Within BEEF-vdW on rescaled rev-vdW-DF2 geometries, Mg in place of one Ta atom 3.7 Å below the N-terminated ε-TaN(10-11) surface (remark: the same calculation in rev-vdW-DF2 missed its lab check on pure metals) is found to have a Mg_Ta defect formation energy with chemical potentials from solid Mg and solid Ta of 1.08 eV. substitutional S at the Mo site 2.3 Å below the Mo/Si-terminated (110) surface of tetragonal MoSi2 (S displaced from the lattice site after relaxation) was studied in RPBE on rescaled rev-vdW-DF2 geometries (remark: the same calculation in rev-vdW-DF2 missed its lab check on pure metals), where its formation energy of substitutional S on the Mo site relative to H2S(g) − H2(g) and Mo(s) equals 4.17 eV and its energy of the impurity at this site relative to the same kind of site 4.6 Å deep (negative means more stable here) equals -1.12 eV.